Computed values

According to PBE0-D3(BJ)//ωB97X-D3(BJ), the product complex of the gas-phase protolysis Mo((CH3)3CN)2(N(CH3)2)2 + N2H4 → Mo((CH3)3CN)2(N(CH3)2)(NH2NH) + HN(CH3)2 (spin singlet) (remark: not checked against measurements) has an enthalpy minus the summed enthalpies of the isolated reactants, all at 298 K of -25.0 kJ mol⁻¹.
At the r²SCAN level, a niobium substitutional on tungsten next to hydrogen in an interstitial position in 2H-tungsten disulphide (2H polytype, at the measured lattice, charge 0, C2v symmetry, local vibrational mode: the 2nd highest of 5) shows a H→D isotope shift of the defect's harmonic vibrational frequency of -463.4 1/cm and a H/D wavenumber ratio in the harmonic approximation on deuteration of the defect of 1.411.